Calculated properties

When thermal ALD of CuAl2 on Al/Cu-terminated θ-CuAl2(101) from [Cu(iPr-amd)]2, then AlCl3, then H2 (doses: 10 Pa for 2 s then 100 Pa for 10 s then 100 Pa for 10 s, with 5 s purges, iPr-amd: N,N'-diisopropylacetamidinate) is calculated with a mean-field microkinetic model on r2SCAN+rVV10//rev-vdW-DF2 (worse than guessing on published processes) (remark: this model missed its lab check; growth from the precursor alone may be false; the precursor already loosens a ligand as it lands; the model has no sink for the precursor's carbon, so any that stays limits growth; saturation is unsure, as dense layers rebuild the surface; unlimited, CVD-like growth from an endless supply of gas, off the film's composition), the net number of Al atoms deposited per unit area per cycle at 400 °C is 0.025 atoms/nm² and the net number of Cu atoms deposited per unit area per cycle at 400 °C is 240 atoms/nm².
We ran a mean-field microkinetic model on r2SCAN+rVV10//rev-vdW-DF2 (worse than guessing on published processes) on thermal ALD Ni2Al3 on an Al-terminated Ni2Al3 (10-11) substrate, with a Ni(CH2CHCH2)Cp dose followed in turn by Al(CH3)3 and H2 doses (doses: 10 Pa for 2 s then 100 Pa for 10 s then 100 Pa for 10 s, with 5 s purges) (remark: this model missed its lab check; growth from the precursor alone may be false; the model has no sink for the precursor's carbon, so any that stays limits growth; the cycles deposit an excess of the co-reactant's metal, with solid C favoured; the co-reactant alone keeps depositing its own metal) and found that its net number of Al atoms deposited per unit area per cycle at 400 °C is 68 atoms/nm² and its net number of Ni atoms deposited per unit area per cycle at 400 °C is 0.00 atoms/nm².